formula	system	theory	remark	result
the aqueous cleavage of the Ge-Ge bond of Ge(GeH3)(OH)2-GeH3 (a cluster model of germanium) by two HF	3 further explicit waters, etchant at 1 mol/L, its parts already together, associative path	LC-ωPBE-D3(BJ)/SMD//B3LYP-D4	this method missed its lab check	Gibbs free energy of the reactant complex relative to the separated reactants at 25 °C 22.3 kJ/mol; Gibbs free energy of the intermediate (adduct) relative to the separated reactants at 25 °C 54.0 kJ/mol; Gibbs free energy of TS2 (Ge–Ge cleavage with 3 H transfers) relative to the separated reactants at 25 °C 163.9 kJ/mol; ΔG of the product complex vs. separated reactants (25 °C) 0.5 kJ/mol
aqueous cleavage of the Si-O bond of Si(CH3)2(OSi(CH3)3)-OSi(CH3)3 by acid hydrolysis with H3O⁺	adduct-free direct pathway, 1 M etchant, 3 added explicit waters	PBE0-D3(BJ)/SMD//B3LYP-D4	this method missed its lab check; probably too high, as the hydronium must stay beside the bond	Gibbs free energy of the reactant complex relative to the separated reactants at 25 °C 19.5 kJ/mol; ΔG of the product complex vs. separated reactants (25 °C) 30.9 kJ/mol
OH⁻-induced Si–Si bond breaking in SiH(OSiH3)(SiH3)–SiH3 in water (cluster model for native silicon oxide)	3 additional explicit H₂O, etchant at 1 mol L⁻¹, associative reaction path	LC-ωPBE-D3(BJ)/SMD//B3LYP-D4	this method missed its lab check	Gibbs free energy of the reactant complex relative to the separated reactants at 25 °C 34.7 kJ/mol; free-energy difference at 25 °C (first intermediate, an adduct, minus separated reactants) 13.4 kJ/mol; Gibbs free energy of TS2 (Si–Si bond cleavage) relative to the separated reactants at 25 °C 36.7 kJ/mol; G_rel of intermediate 2 after bond scission and attachment of a new group to the center (25 °C, reference: separated reactants) 21.4 kJ/mol; G(TS3, H transfer) − G(isolated reactants) at 25 °C 20.0 kJ/mol; ΔG of the product complex vs. separated reactants (25 °C) -90.3 kJ/mol
wet-etch step in which HF in water breaks the Si-Sn bond of the SiGeSn cluster model SiH2(OH)-SnH3	3 additional explicit H₂O, etchant at 1 mol L⁻¹, associative reaction path	ωB97M-V/C-PCM//B3LYP-D4	this method missed its lab check	Gibbs free energy of the reactant complex relative to the separated reactants at 25 °C 25.7 kJ/mol; free-energy difference at 25 °C (first intermediate, an adduct, minus separated reactants) 67.8 kJ/mol; ΔG(IM2) relative to isolated reactants (adduct, T = 25 °C) 10.5 kJ/mol; relative Gibbs energy of TS3 (Si-Sn scission and H transfer, 25 °C, separated reactants = 0) 43.5 kJ/mol; G(Int3) − G(separated reactants) at 25 °C (Int3: bond cleaved, new group on the centre) 26.8 kJ/mol; free energy of the H-transfer transition state TS4 relative to the isolated reactants at 25 °C 26.7 kJ/mol
aqueous reaction in which the HO2⁻ anion oxidizes the silicon–germanium bond of the SiGe model cluster SiH3-GeH3	stepwise oxidative pathway, 1 M etchant, 3 added explicit waters	DLPNO-CCSD(T)/CBS//B3LYP-D4 plus ωB97M-V/SMD solvation	this method missed its lab check	Gibbs free energy of the reactant complex relative to the separated reactants at 25 °C 18.2 kJ/mol; G_rel of the 1st TS (forming Si–O bond, 25 °C, zero at separated reactants) 38.3 kJ/mol; Gibbs free energy of the intermediate (adduct) relative to the separated reactants at 25 °C 15.5 kJ/mol; ΔG‡ of TS2 measured from the separated reactants at 25 °C (Ge–O formation with Si–Ge and O–O scission) 38.1 kJ/mol; ΔG of the product complex vs. separated reactants (25 °C) -429.8 kJ/mol
Ge-Si bond breaking by F⁻(aq) in SiGe modeled as a GeH(OH)2-SiH3 cluster	3 additional explicit H₂O, etchant at 1 mol L⁻¹, associative reaction path	PBE0-D3(BJ)/SMD//B3LYP-D4	this method missed its lab check	Gibbs free energy of the reactant complex relative to the separated reactants at 25 °C 19.1 kJ/mol; G_rel of the 1st TS (forming Ge–F bond, 25 °C, zero at separated reactants) 44.3 kJ/mol; free-energy difference at 25 °C (first intermediate, an adduct, minus separated reactants) 35.4 kJ/mol; ΔG of TS2 vs. separated reactants (Ge–Si cleavage, 25 °C) 128.9 kJ/mol; G_rel of intermediate 2 after bond scission and attachment of a new group to the center (25 °C, reference: separated reactants) 119.7 kJ/mol; G(TS3, H transfer) − G(isolated reactants) at 25 °C 123.7 kJ/mol
wet-etch step in which H3PO4 in water breaks the Ga-As bond of the GaAs cluster model Ga(OH)2(H2O)-AsH2	3 additional explicit water molecules, 1 M etchant, pathway in which the metal first binds the incoming group	LC-ωPBE-D3(BJ)/SMD//B3LYP-D4	this method missed its lab check; includes the metal's uptake of water; the metal may hold too few waters	Gibbs free energy of the reactant complex relative to the separated reactants at 25 °C -16.8 kJ/mol; G_rel of the 1st TS (forming Ga–O bond, 25 °C, zero at separated reactants) 9.5 kJ/mol; ΔG for forming the first intermediate, with the bond unbroken and a new non-water ligand on the metal, from the separate reactants at 25 °C -36.9 kJ/mol; G_rel of the 2nd TS (2 H transfers, T = 25 °C, zero at isolated reactants) 20.7 kJ/mol; relative free energy of the bond-intact second intermediate bearing a new non-aqua ligand on the metal (25 °C, sum of isolated reactants set to zero) -12.6 kJ/mol; ΔG of the product complex vs. separated reactants (25 °C) -22.8 kJ/mol
H3PO4-facilitated splitting of the Si–N linkage of Si(NH2)3-NHSi(OH)3 (a molecular model of silicon nitride) by water in aqueous media	3 additional explicit H₂O, etchant at 1 mol L⁻¹, associative reaction path	r2SCAN-D4/SMD//B3LYP-D4	this method missed its lab check	Gibbs free energy of the reactant complex relative to the separated reactants at 25 °C -31.2 kJ/mol; G_rel of the 1st TS (forming Si–O bond, 25 °C, zero at separated reactants) 0.3 kJ/mol; free-energy difference at 25 °C (first intermediate, an adduct, minus separated reactants) -44.4 kJ/mol; ΔG(IM2) relative to isolated reactants (adduct, T = 25 °C) -83.3 kJ/mol; relative free energy of TS3 (2 H transfers, 25 °C, isolated reactants = 0) -50.2 kJ/mol; relative Gibbs energy of intermediate 3 (adduct, 25 °C, separated reactants = 0) -65.9 kJ/mol
wet-etch step in which HCl in water breaks the Ga-O bond of the Ga2O3 cluster model GaF2(H2O)-OGa(OH)2(H2O)	microsolvated by 3 additional H2O, c(preassociated etchant) = 1 mol/L, entering ligand first adds to the metal center	PBE0-D3(BJ)/SMD//B3LYP-D4	this method missed its lab check; includes the metal's uptake of water; the metal may hold too few waters; forms with a further bridge, which can be much lower, were left out	Gibbs free energy of the reactant complex relative to the separated reactants at 25 °C -41.7 kJ/mol; G_rel of the 1st TS (forming Ga–Cl bond, 25 °C, zero at separated reactants) -5.5 kJ/mol; ΔG(separated reactants → intermediate) at 25 °C, with the bond still intact and a new ligand other than water on the metal -50.0 kJ/mol; ΔG of TS2 vs. separated reactants (Ga–O cleavage, 25 °C) -9.2 kJ/mol; ΔG of the product complex vs. separated reactants (25 °C) -30.7 kJ/mol
OH⁻-induced splitting of the Si–N bond of the water-solvated silicon nitride cluster Si(OH)3-N(SiH3)2	3 additional explicit H₂O, etchant at 1 mol L⁻¹, associative reaction path	ωB97M-V/C-PCM//B3LYP-D4	this method missed its lab check	Gibbs free energy of the reactant complex relative to the separated reactants at 25 °C -22.5 kJ/mol; G(TS1) − G(separated reactants) for Si–O bond formation with H transfer at 25 °C 43.4 kJ/mol; Gibbs free energy of the intermediate (adduct) relative to the separated reactants at 25 °C 8.9 kJ/mol; G(TS2) − G(separated reactants) for Si–N bond breaking with H transfer at 25 °C 40.1 kJ/mol; ΔG of the product complex vs. separated reactants (25 °C) -35.8 kJ/mol
cleavage of the Si–O bond by aqueous OH⁻ in the Si(OH)3-OSi(OH)3 cluster model of SiO2	1 further explicit water, etchant at 1 mol/L, associative path	LC-ωPBE-D3(BJ)/SMD//B3LYP-D4	this method missed its lab check; with so few waters the separated reactants lie too high, so the etchant seems too reactive	Gibbs free energy of the reactant complex relative to the separated reactants at 25 °C -49.5 kJ/mol; G_rel of the 1st TS (forming Si–O bond, 25 °C, zero at separated reactants) 5.1 kJ/mol; Gibbs free energy of the intermediate (adduct) relative to the separated reactants at 25 °C -27.8 kJ/mol; ΔG of TS2 vs. separated reactants (Si–O cleavage, 25 °C) -8.2 kJ/mol; ΔG of the product complex vs. separated reactants (25 °C) -35.7 kJ/mol
aqueous cleavage of the Ge-Si bond of Ge(OSiH3)2(SiH3)-SiH3 (a cluster model of SiGe under its native oxide) by F⁻	3 additional explicit H₂O, etchant at 1 mol L⁻¹, associative reaction path	PBE0-D3(BJ)/SMD//B3LYP-D4	this method missed its lab check	Gibbs free energy of the reactant complex relative to the separated reactants at 25 °C 18.9 kJ/mol; free-energy difference at 25 °C (first intermediate, an adduct, minus separated reactants) 25.4 kJ/mol; Gibbs energy of the second transition state relative to the separated reactants (Ge-O forms and Ge-Si breaks, 25 °C) 141.0 kJ/mol; G_rel of intermediate 2 after bond scission and attachment of a new group to the center (25 °C, reference: separated reactants) 134.7 kJ/mol; ΔG of the product complex vs. separated reactants (25 °C) 9.7 kJ/mol
aqueous reaction TaO(OH)2-NHTaO(OH)2 + F⁻ (Ta–N cleavage, cluster model of an oxidized Ta nitride surface)	3 additional explicit water molecules, 1 M etchant, pathway in which the metal first binds the incoming group	ωB97M-V/C-PCM//B3LYP-D4	this method missed its lab check; includes the metal's uptake of water; the metal may hold too few waters; forms with a further bridge, which can be much lower, were left out	Gibbs free energy of the reactant complex relative to the separated reactants at 25 °C -93.7 kJ/mol; G(TS1) − G(separated reactants) for Ta–F bond formation with H transfer at 25 °C -80.2 kJ/mol; ΔG(separated reactants → intermediate) at 25 °C, with the bond still intact and a new ligand other than water on the metal -195.7 kJ/mol; ΔG of TS2 vs. separated reactants (Ta–N cleavage, 25 °C) -141.3 kJ/mol; ΔG of the product complex vs. separated reactants (25 °C) -203.8 kJ/mol
Ge-Si bond breaking by F⁻(aq) in SiGe modeled as a GeH2(SiH3)-SiH3 cluster	adduct-free direct pathway, 1 M etchant, 3 added explicit waters	r2SCAN-D4/SMD//B3LYP-D4	this method missed its lab check	Gibbs free energy of the reactant complex relative to the separated reactants at 25 °C 35.7 kJ/mol; Gibbs energy of the first transition state relative to the separated reactants (Ge-F forms, Ge-O forms and Ge-Si breaks, 25 °C) 174.2 kJ/mol; ΔG of the intermediate vs. separated reactants (bond broken, new group bound to the center, 25 °C) 165.1 kJ/mol; ΔG‡(TS2, H transfer) measured from the separated reactants at 25 °C 157.9 kJ/mol; ΔG of the product complex vs. separated reactants (25 °C) 61.8 kJ/mol
Si–C scission (cluster: Si(OH)3-CH3, model for: low-k OSG, etchant: aq. NH2O⁻)	3 additional explicit H₂O, etchant at 1 mol L⁻¹, associative reaction path	ωB97M-V/SMD//B3LYP-D4	this method missed its lab check	Gibbs free energy of the reactant complex relative to the separated reactants at 25 °C -12.1 kJ/mol; G_rel of the 1st TS (forming Si–O bond, 25 °C, zero at separated reactants) 25.4 kJ/mol; Gibbs free energy of the intermediate (adduct) relative to the separated reactants at 25 °C 17.3 kJ/mol; relative free energy of TS2 at 25 °C (Si-C cleavage and H transfer, separated reactants taken as zero) 124.1 kJ/mol; ΔG of the product complex vs. separated reactants (25 °C) -94.9 kJ/mol
the aqueous oxidation of the Ge-Sn bond of GeF3-SnH3 (a cluster model of GeSn) by H2O2	3 further explicit waters, etchant at 1 mol/L, multistep oxidation	PBE0-D3(BJ)/SMD//B3LYP-D4	this method missed its lab check	Gibbs free energy of the reactant complex relative to the separated reactants at 25 °C 28.4 kJ/mol; free energy ΔG of the first reaction intermediate (scissile bond intact) relative to the separate reactants at 25 °C 27.9 kJ/mol; Gibbs energy of the second transition state relative to the separated reactants (Ge-O forms and Sn-O breaks, 25 °C) 39.8 kJ/mol; ΔG(IM2) relative to isolated reactants (adduct, T = 25 °C) 30.9 kJ/mol; Gibbs energy of the third transition state relative to the separated reactants (Sn-O forms, Ge-Sn breaks and Ge-O breaks, 25 °C) 79.4 kJ/mol; Gibbs energy of the third intermediate relative to the separated reactants (with the bond broken and nothing in its place, 25 °C) 31.3 kJ/mol
H3O⁺-assisted cleavage of the Si–N bond of Si(NH2)2(OH)-NH2 (a Si3N4 model cluster) by HF in water	3 more waters included explicitly, 1 mol dm⁻³ etchant with its components already associated, proceeds associatively	LC-ωPBE-D3(BJ)/SMD//B3LYP-D4	this method missed its lab check	Gibbs free energy of the reactant complex relative to the separated reactants at 25 °C -37.5 kJ/mol; G_rel of the 1st TS (forming Si–F bond, 25 °C, zero at separated reactants) -23.6 kJ/mol; Gibbs free energy of the intermediate (adduct) relative to the separated reactants at 25 °C -124.7 kJ/mol; ΔG of TS2 vs. separated reactants (Si–N cleavage, 25 °C) -71.4 kJ/mol; ΔG of the product complex vs. separated reactants (25 °C) -183.5 kJ/mol
aqueous cleavage of the Si-N bond of SiH3-NHSiH3 (a cluster model of hydrogen-rich nitride or polysilazane) by F⁻	3 additional explicit H₂O, etchant at 1 mol L⁻¹, associative reaction path	r2SCAN-D4/SMD//B3LYP-D4	this method missed its lab check	Gibbs free energy of the reactant complex relative to the separated reactants at 25 °C 19.1 kJ/mol; G_rel of the 1st TS (forming Si–F bond, 25 °C, zero at separated reactants) 38.0 kJ/mol; free-energy difference at 25 °C (first intermediate, an adduct, minus separated reactants) 35.5 kJ/mol; ΔG‡(TS2, H transfer) measured from the separated reactants at 25 °C 51.3 kJ/mol; ΔG(IM2) relative to isolated reactants (adduct, T = 25 °C) 46.0 kJ/mol; ΔG of the product complex vs. separated reactants (25 °C) 10.3 kJ/mol
the aqueous cleavage of the Si-O bond of SiH2(OSiH3)-OSiH3 (a cluster model of hydrogen silsesquioxane) by HF with H3O⁺	3 further explicit waters, etchant at 1 mol/L, its parts already together, associative path	r2SCAN-D4/SMD//B3LYP-D4	this method missed its lab check	Gibbs free energy of the reactant complex relative to the separated reactants at 25 °C 37.5 kJ/mol; free energy of TS1 with respect to the isolated reactants at 25 °C (Si–F formation with 2 H transfers) 62.9 kJ/mol; free-energy difference at 25 °C (first intermediate, an adduct, minus separated reactants) 54.2 kJ/mol; ΔG(IM2) relative to isolated reactants (adduct, T = 25 °C) 43.8 kJ/mol; G(TS3) − G(separated reactants) at 25 °C for Si–O bond breaking with 3 H transfers 57.8 kJ/mol; ΔG of the product complex vs. separated reactants (25 °C) 26.8 kJ/mol
the aqueous cleavage of the Si-N bond of Si(NHSiH3)2F-NHSiH3 (a cluster model of silicon nitride) by water (helped by HF)	3 further explicit waters, etchant at 1 mol/L, associative path	r2SCAN-D4/SMD//B3LYP-D4	this method missed its lab check	Gibbs free energy of the reactant complex relative to the separated reactants at 25 °C 20.7 kJ/mol; G_rel of the 1st TS (forming Si–O bond, 25 °C, zero at separated reactants) 48.6 kJ/mol; free-energy difference at 25 °C (first intermediate, an adduct, minus separated reactants) 35.9 kJ/mol; G_rel of the 2nd TS (2 H transfers, T = 25 °C, zero at isolated reactants) 43.9 kJ/mol; ΔG(IM2) relative to isolated reactants (adduct, T = 25 °C) 12.8 kJ/mol; relative Gibbs energy of intermediate 3 (adduct, 25 °C, separated reactants = 0) 15.0 kJ/mol
SiH(SiH3)2-H + NH3 (Si-H cleavage in water, Si cluster model)	adduct-free direct pathway, 1 M etchant, 3 added explicit waters	LC-ωPBE-D3(BJ)/SMD//B3LYP-D4	this method missed its lab check	Gibbs free energy of the reactant complex relative to the separated reactants at 25 °C 27.5 kJ/mol; ΔG of the intermediate vs. separated reactants (bond broken, new group bound to the center, 25 °C) 152.6 kJ/mol; ΔG of the product complex vs. separated reactants (25 °C) 18.2 kJ/mol
aqueous cleavage of the Si-O bond of Si(CH2Cl)(OH)2-OSiH3 (a cluster model of a low-k film or a silane's monolayer) by HF with H3O⁺	3 more waters included explicitly, 1 mol dm⁻³ etchant with its components already associated, proceeds associatively	PBE0-D3(BJ)/SMD//B3LYP-D4	this method missed its lab check	Gibbs free energy of the reactant complex relative to the separated reactants at 25 °C 15.8 kJ/mol; free energy of TS1 with respect to the isolated reactants at 25 °C (Si–F formation with 3 H transfers) 71.7 kJ/mol; free-energy difference at 25 °C (first intermediate, an adduct, minus separated reactants) 30.5 kJ/mol; ΔG(IM2) relative to isolated reactants (adduct, T = 25 °C) 49.6 kJ/mol; G(TS3, H transfer) − G(isolated reactants) at 25 °C 49.9 kJ/mol; relative Gibbs energy of intermediate 3 (adduct, 25 °C, separated reactants = 0) 46.6 kJ/mol
the aqueous cleavage of the Ti-O bond of Ti(OH)2F-OTi(OH)3 (a cluster model of TiO2) by F⁻	3 further explicit waters, etchant at 1 mol/L, a path on which the metal first binds the new group	r2SCAN-D4/SMD//B3LYP-D4	this method missed its lab check; includes the metal's uptake of water; the metal may hold too few waters; forms with a further bridge, which can be much lower, were left out	Gibbs free energy of the reactant complex relative to the separated reactants at 25 °C -14.7 kJ/mol; G_rel of the 1st TS (forming Ti–F bond, 25 °C, zero at separated reactants) 0.9 kJ/mol; ΔG for forming the first intermediate, with the bond unbroken and a new non-water ligand on the metal, from the separate reactants at 25 °C -40.0 kJ/mol; ΔG‡(TS2, H transfer) measured from the separated reactants at 25 °C -8.6 kJ/mol; relative free energy of the bond-intact second intermediate bearing a new non-aqua ligand on the metal (25 °C, sum of isolated reactants set to zero) -13.6 kJ/mol; ΔG(TS3, Ti–O cleavage) vs. separated reactants at 25 °C 2.1 kJ/mol
the aqueous cleavage of the Si-O bond of Si(OH)3-OSi(OH)3 (a cluster model of SiO2) by F⁻	4 further explicit waters, etchant at 1 mol/L, associative path	r2SCAN-D4/SMD//B3LYP-D4	this method missed its lab check	Gibbs free energy of the reactant complex relative to the separated reactants at 25 °C -22.3 kJ/mol; G_rel of the 1st TS (forming Si–F bond, 25 °C, zero at separated reactants) 11.5 kJ/mol; Gibbs free energy of the intermediate (adduct) relative to the separated reactants at 25 °C -2.5 kJ/mol; ΔG of TS2 vs. separated reactants (Si–O cleavage, 25 °C) 35.9 kJ/mol; ΔG of the product complex vs. separated reactants (25 °C) 2.1 kJ/mol